Computed values

amorphous InGaZnO4 (cooled at 3 K/ps), O atom (bonded to 2 In and 1 Ga; to 2 In, 1 Ga and 1 Zn without the defect; 3.67 Å from the defect) at interstitial H (charge +1; as a hydroxyl; nearest metals Zn at 2.3 Å, Ga at 2.4 Å, In at 2.5 Å, In at 2.8 Å and Zn at 3.0 Å) by DFT (r2SCAN) (remark: such values missed their lab check; a learned potential made the glass; includes a lasting rearrangement of the glass) -> ¹⁷O C_Q 5.22 MHz, asymmetry parameter of the nuclear quadrupole interaction 0.19
a-SiO2 with an OH site density of 4.1 sites/nm², reaction O-H* + Si2Cl6 → O-SiCl3* + SiHCl3, 1.45 nm² cell, gas at 10 Pa by transition-state theory on rev-vdW-DF2//r²SCAN+rVV10 (remark: this method missed its lab check on sticking probabilities; a lower path may exist; one patch of a glass that a learned potential made; the slab has a lower form; with estimated vibrations) -> log10 of the net rate per site in s⁻¹ at 150 °C, ignoring competing reactions -13.5, log10 of the net rate per site in s⁻¹ at 250 °C, ignoring competing reactions -11.3, log10 of the net rate per site in s⁻¹ at 350 °C, ignoring competing reactions -9.7, log10 of the net rate per site in s⁻¹ at 450 °C, ignoring competing reactions -8.6